With DFT-r2SCAN, we obtain for the (010) surface of ZnTiO3 (Cmc21) (20.5 Å film) a surface energy per unit area of 0.61 J m⁻².
Calculations on Zr₂In (P6₃/mmc, hexagonal) with DFT-PBEsol (remark: without LO-TO splitting) yield a highest phonon wavenumber at q = 0 (without LO–TO splitting) of 207 cm-1.
Calculations on Ba₃Ga₂Al₃ (P6₃/mmc, hexagonal) with DFT-r2SCAN yield a lattice constant a of 5.943 angstrom and a c-axis lattice parameter of 14.74 angstrom.
With r²SCAN+rVV10, we obtain for the MnCoO₄(110) surface (Imma, orthorhombic) (4.0 Å film) (remark: doubtful: it includes the strain energy of another functional's geometry) a surface energy per unit area of 1.36 J m⁻².